Computed values

With r2SCAN, we obtain for the (11-20) facet of potassium hexafluoroplatinate(V) (KPtF<sub>6</sub>) (R-3) (11.2 Å thick film) a surface energy of 0.14 J/m².
Calculations on the Mg<sub>2</sub>ZnO<sub>3</sub>(100) surface (Cmc2<sub>1</sub>) (9.8 Å thick film) with HSEsol (remark: doubtful: it includes the strain energy of another functional's geometry) yield a surface energy of 1.51 J/m².
Calculations on the CoCuSn<sub>4</sub>(11-20) surface (R-3m) (8.8 Å thick film) with HSE06 (remark: doubtful: it includes the strain energy of another functional's geometry) yield a surface energy of 0.66 J/m².
With r2SCAN, we obtain for the (001) surface of Hf2CuSi4 (Cmcm) (3.6 Å film) (remark: doubtful: it includes the strain energy of another functional's geometry) a surface energy of 1.77 J/m².